Simulation summary

* HfZrO4 (space group P21/m): PET-OMAD-S (machine-learned potential) mean atomic volume 11 Å³ per atom
* Cu3Ir4Pb2 (space group P-3m1): HISS theoretical energy gap 0.0 eV
* ZnSnCl₆ (space group No. 148): PBEsol E_f -1.0 eV per atom
* Sc₂CuSn (space group No. 123): HSE06 DOS within ~0.2 eV of EF 0.454 states/eV per atom, ⟨vF⟩ 4.460 10⁵ m/s
* Au₂AgNiIn₂ (space group No. 115): HSE06 theoretical energy gap 0.0 eV
* Cs₂HfCl₄Br₂ (space group No. 12), (100) plane strained biaxially by +3%, remaining dimensions unchanged: optB88-vdW ΔE vs. the undeformed cell 6.356 meV atom⁻¹, mean biaxial stress (tension positive) 0.953 GPa
* Y2C3N6 (space group C2/m): PBEsol static dielectric constant κ 11
* Cd₃SnS₂Te₂ (space group No. 156), at 6 GPa: HSE06 lowest q = 0 optical phonon frequency ν_opt (minus sign if imaginary) -35.50 cm⁻¹
* Hf₂ZrVN₄ (space group No. 156), same cell size and shape as Hf₂ZrTaN₄: r2SCAN+SOC DOS within ~0.2 eV of EF 0.480 states/eV per atom
* TiMo₂ (space group No. 65): HSE06 (remark: without LO-TO splitting) highest-frequency Γ mode without LO–TO splitting 279 cm⁻¹
* HfAuNiZn (space group No. 216): r2SCAN (remark: without LO-TO splitting) highest-frequency Γ mode without LO–TO splitting 155 cm⁻¹
* SrSb₂O₄ (space group No. 12): HSE06+D3(BJ) theoretical minimum direct band gap 4.253 eV
* Sr₂SbCl (space group No. 166): PBEsol harmonic mean of the directional hole effective masses 0.430 m0, GH 13.55 GPa, E_Hill 34.41 GPa, elastic constant C11 49.99 GPa, elastic constant C12 20.97 GPa
* Zn2SnSiN4 (space group I-4), -1% biaxial strain in the (001) plane: PBEsol ΔE vs. the undeformed cell 1.601 meV atom⁻¹, mean biaxial stress (tension positive) -2.215 GPa
* MgCd₃Zn₂Se₆ (space group No. 156): HSE06 (remark: without LO-TO splitting) highest-frequency Γ mode without LO–TO splitting 308 cm⁻¹
* Cu₃NbS₂Te₂ (space group No. 35): r2SCAN Debye temperature (elastic) 251.3 K